{"compound": "gas-phase reaction CuCp(N2) → CuCp + N2", "method": "PBE0-D3(BJ)", "Cu-N distance to the leaving ligand in the reactant [Å]": 1.784, "total Wiberg-Mayer bond order to the leaving ligand": 0.50, "relaxed force constant of the bond that breaks [N/m]": 228, "Bader charge on the leaving ligand in the reactant [e]": -0.15, "electronic dissociation energy to unrelaxed fragments [kJ/mol]": 126}